First-principles data

Crystal	Space group	Theory	Result
(Br₃)(AsF₆)	P1̄	r2SCAN+rVV10	m*_DOS (electrons) 8.1 m_e; effective density of states in the conduction band at room temperature 5.8e+20 cm^-3; splitting between the lowest and second-lowest conduction bands 0.00 eV; hole eff. mass 5.1 m_e; hole density-of-states effective mass 5.1 m_e; effective density of states for holes at room temperature 2.9e+20 cm^-3
LiAcMn₂H₈	R3̄	r²SCAN	m*_DOS (electrons) 1.5 m_e; effective density of states in the conduction band at room temperature 4.5e+19 cm^-3; splitting between the lowest CB and the next like-spin CB 0.00 eV; hole eff. mass 3.6 m_e; hole density-of-states effective mass 6.0 m_e; effective density of states for holes at room temperature 3.6e+20 cm^-3